DFT results

formula; symmetry; case; method; remark; result
monoclinic HfO2; P21/c, No. 14; Sc replacing Hf neighboring an interstitial Li atom, charge +1, spin 1/2, about C1 symmetry, nucleus: O with 3 Hf at 2.03 to 2.18 Å, 2.79 Å from the atom with the most spin; HSE; -; "Fermi contact hyperfine coupling a_iso of ¹⁷O -6.66 MHz; axial component of the ¹⁷O hyperfine tensor, (A∥ − A_iso)/2 -6.34 MHz; integrated spin magnetization in the atom's Voronoi volume 0.035 electrons; s-projected spin magnetization within the atom's PAW sphere 0.001 electrons; atomic p spin population ρ_p (PAW sphere) 0.032 electrons"
θ-Al2O3; C2/m, No. 12; Hf replacing Al neighboring N replacing O, charge -1, spin 1/2, on the Al site with 6 O at a mean 1.93 Å and the O site with 4 Al at a mean 1.93 Å, about Cs symmetry, nucleus: O with 3 Al at 1.78 to 1.83 Å, 3.2 Å from the atom with the most spin; r²SCAN on HSE06 geometries; in a test radical the isotropic part was over 25% off the all-electron value; "Fermi contact hyperfine coupling a_iso of ¹⁷O -111 MHz; axial component of the ¹⁷O hyperfine tensor, (A∥ − A_iso)/2 -10.1 MHz"
monoclinic ZrO2; P21/c; N on O's site next to Nb on Zr's site, charge +1, spin 1/2, on the O site with 3 Zr at a mean 2.09 Å, about C1 symmetry, nucleus: O with 1 Nb at 1.91 Å and 2 Zr at 2.18 to 2.26 Å, 2.66 Å from the atom with the most spin; DD-PBE0 on HSE06 geometries; this charge is never the stable one; "Fermi contact hyperfine coupling a_iso of ¹⁷O -14.4 MHz; axial component of the ¹⁷O hyperfine tensor, (A∥ − A_iso)/2 -11.3 MHz; integrated spin magnetization in the atom's Voronoi volume 0.067 electrons"